Calculated properties

| compound | space group | case | theory | remark | lowest ω$_{opt}$(Γ) (< 0 if imaginary) [cm⁻¹] |
|---|---|---|---|---|---|
| Pb$_{2}$CGe | P-4m2 | - | PBE+D3(BJ) | - | 43.00 |
| InB$_{2}$N$_{2}$P | P3m1 | - | DFT (r2SCAN) | - | 124.7 |
| ordered TaSe$_{0.5}$S$_{0.5}$ | P-6m2 | - | PET-MAD-S 1.6 (machine-learned potential) | - | 89.37 |
| Li2TaNbO6 | R3 | - | DFT (PBE) | - | 139.0 |
| ordered Sn$_{0.0625}$Si$_{0.4375}$Ge$_{0.5}$ | P-4m2 | - | GFN1-xTB (tight binding) | - | 32.63 |
| rutile-type zirconium(IV) oxide | P4$_{2}$/mnm | - | DFT (PBE) | - | 116.2 |
| LiTi$_{3}$S$_{6}$ | P-3m1 | - | GFN1-xTB (tight binding) | doubtful: it relaxed to a cell whose proportions differ from the given one's by over 8% | 17.86 |
| Sc2InN3 | Immm | +6.75% shear strain between [100] and [010] | DFT (LDA) | - | 136.0 |
| IrCo$_{2}$Al | P4/mmm | - | PET-OMat-S (machine-learned potential) | - | 146.6 |
| zinc-blende Si$_{0.5}$Ge$_{0.5}$ | - | (001) in-plane biaxial strain of +1% | DFT (PBEsol) | - | 401.0 |
| Zn$_{2}$SbBr | R3m | - | DFT (LDA) | - | 28.86 |
| ordered Cd$_{0.75}$Zn$_{0.25}$S | P3m1 | - | PET-OMat-S (machine-learned potential) | - | 36.39 |